Calculated properties

cabriite (Pd$_2$CuSn), at 4 GPa / optB86b-vdW (remark: doubtful: it includes the strain energy of another functional's geometry) / enthalpy relative to the P4/mmm structure 28.76 meV/atom